Computed values

formula	system	method	remark	segregation energy from a substitutional site in bulk Cu (negative if bound) (most stable site) [eV]
S at the Σ7 (321)[-111] symmetric tilt grain boundary in fcc Cu	one solute atom per 0.96 nm²	GGA-PBEsol	the same calculation in r2SCAN missed its lab check	-1.02